crystal	symmetry	theory	result
orthorhombic Ba$_7$Al$_4$Ge$_9$	Fmm2	r²SCAN	NN Al–Ge separation 2.46 angstrom; NN Ba–Ge separation 3.35 angstrom
K3Eu(PO4)2	P21/m	r²SCAN	NN P–O separation 1.52 angstrom; NN Eu–O separation 2.31 angstrom; NN K–O separation 2.61 angstrom
MgSn2Bi	P21/m	r2SCAN+rVV10	NN Sn–Bi separation 3.03 angstrom; first-neighbor distance r(Sn–Sn) 3.06 angstrom; NN Mg–Bi separation 3.07 angstrom
orthorhombic Mn$_2$GaV$_2$Se$_8$	Imm2	r²SCAN	NN Ga–Se separation 2.43 angstrom; NN V–Se separation 2.43 angstrom; NN Mn–Se separation 2.48 angstrom
Sc2MgRh4Zn	R-3m	r²SCAN	NN Sc–Rh separation 2.64 angstrom; NN Rh–Zn separation 2.67 angstrom; NN Mg–Rh separation 2.71 angstrom
KNaCa2Cl6	R3	r2SCAN+rVV10	NN Ca–Cl separation 2.69 angstrom; NN Na–Cl separation 2.82 angstrom; NN K–Cl separation 3.00 angstrom
Tl3Y2CrS6	C2/m	r²SCAN	NN Cr–S separation 2.49 angstrom; NN Y–S separation 2.73 angstrom; NN Tl–S separation 3.17 angstrom
hexagonal ScHBrCl	P$\bar{6}$m2	r2SCAN+rVV10	NN Sc–H separation 2.04 angstrom; NN Sc–Cl separation 2.64 angstrom; NN Sc–Br separation 2.75 angstrom